Computed values

At the GGA-PBEsol level, AsBiOSr4 (I4mm, No. 107) (using the Sr4SbBiO cell parameters) shows a lowest q = 0 optical phonon frequency ν_opt (minus sign if imaginary) of 57.22 cm-1.

At the MACE-MPA-0 (machine-learned potential) level, As4PdSr3 (Immm, No. 71) (-1.2% isotropic strain within the (001) plane) shows a lowest q = 0 optical phonon frequency ν_opt (minus sign if imaginary) of 56.41 cm-1.

At the GGA-PBEsol level, Ni6AlAs (P4/mmm) shows a lowest q = 0 optical phonon frequency ν_opt (minus sign if imaginary) of 134.1 cm-1.

At the rigid-ion Morse (force field) level, Ge2O6Sn (Ima2, No. 46) (remark: doubtful: it relaxed to a cell whose proportions differ from the given one's by over 8%) shows a lowest q = 0 optical phonon frequency ν_opt (minus sign if imaginary) of -30.83 cm-1.

At the PET-OMAD-S (machine-learned potential) level, Pb7STe6 (R-3m, No. 166) shows a lowest q = 0 optical phonon frequency ν_opt (minus sign if imaginary) of 22.91 cm-1.

At the GGA-PBEsol level, cubic CaO3Si perovskite (Pm-3m, No. 221) (+4.5% isotropic strain within the (110) plane) shows a lowest q = 0 optical phonon frequency ν_opt (minus sign if imaginary) of 122.1 cm-1, a relative permittivity εr (electronic contribution, averaged over directions) of 3.933 and a static refractive index n(0) averaged over directions of 1.983. Experimentally, unstrained CaO3Si (wollastonite, P-1) has a refractive index of 1.63 (at 589 nm).

At the BLYP level, LiO (P4_2/mnm, No. 136) (-0.8% uniaxial strain parallel to [100]) shows a lowest q = 0 optical phonon frequency ν_opt (minus sign if imaginary) of 136.6 cm-1.

At the r²SCAN level, AuCa2Pt (Amm2, No. 38) shows a lowest q = 0 optical phonon frequency ν_opt (minus sign if imaginary) of 66.04 cm-1.

According to DFT-LDA, Li3Sn (Fm-3m, No. 225) (at a pressure of 3 GPa) has a lowest q = 0 optical phonon frequency ν_opt (minus sign if imaginary) of 248.7 cm-1.

According to GGA-PBEsol, Co4Pd5 (I4/mmm) has a lowest q = 0 optical phonon frequency ν_opt (minus sign if imaginary) of 104.3 cm-1.

According to PET-OMat-S (machine-learned potential), Al3HfIr4 (P4/mmm, No. 123) has a lowest q = 0 optical phonon frequency ν_opt (minus sign if imaginary) of 78.19 cm-1.

According to r²SCAN+rVV10, AlSiTe3 (C2/m, No. 12) has a lowest q = 0 optical phonon frequency ν_opt (minus sign if imaginary) of 67.68 cm-1.

At the HSEsol level, AgSeO3 (P21/m) shows a lowest q = 0 optical phonon frequency ν_opt (minus sign if imaginary) of 26.12 cm-1.

At the GGA-PBEsol level, GaHfScZn (P4mm, No. 99) shows a lowest q = 0 optical phonon frequency ν_opt (minus sign if imaginary) of 121.8 cm-1, a phonon-limited in-plane resistivity ρab at room temperature of 31.95 micro-ohm cm, a c-axis resistivity due to electron-phonon scattering at room temperature of 41.75 micro-ohm cm, an electron-phonon coupling strength λ of 0.121 and an electron mean free path at room temperature of 15.10 nm.

According to GGA-PBEsol, PbCdSnS3 (P3m1) has a lowest q = 0 optical phonon frequency ν_opt (minus sign if imaginary) of 55.17 cm-1.

At the MACE-MPA-0 (machine-learned potential) level, AlIr2TiY (I-4m2, No. 119) shows a lowest q = 0 optical phonon frequency ν_opt (minus sign if imaginary) of 95.18 cm-1.

According to r²SCAN, Cu2PbS2Se2Zn (Fmm2, No. 42) (using the Cu2ZnGeS2Se2 cell parameters) has a lowest q = 0 optical phonon frequency ν_opt (minus sign if imaginary) of 44.60 cm-1.

According to HSE, CaCu2Ga2Sc (P-3m1, No. 164) has a lowest q = 0 optical phonon frequency ν_opt (minus sign if imaginary) of 92.13 cm-1.

According to GGA-PBEsol, In3MgO (Pm-3m, No. 221) has a lowest q = 0 optical phonon frequency ν_opt (minus sign if imaginary) of -104.9 cm-1.

At the r²SCAN level, SSn6Te5 (P-3m1, No. 164) (using the Pb6STe5 cell parameters) shows a lowest q = 0 optical phonon frequency ν_opt (minus sign if imaginary) of -95.36 cm-1.

At the GGA-PBEsol level, D019 Fe3Ga (P63/mmc) (+1.6% biaxial strain in the (10-10) plane) shows a lowest q = 0 optical phonon frequency ν_opt (minus sign if imaginary) of 133.1 cm-1.

At the r²SCAN level, Tl3SO4F (P-43m) (on the lattice of Cs3SO4F) shows a lowest q = 0 optical phonon frequency ν_opt (minus sign if imaginary) of -99.60 cm-1.

According to PET-OMat-S (machine-learned potential), Ca2IrN2Rh (Pmmm, No. 47) (using the Sr2IrRhN2 cell parameters) has a lowest q = 0 optical phonon frequency ν_opt (minus sign if imaginary) of 51.68 cm-1.

At the PET-OMat-S (machine-learned potential) level, CdFePt2 (P4/mmm, No. 123) shows a lowest q = 0 optical phonon frequency ν_opt (minus sign if imaginary) of 76.44 cm-1.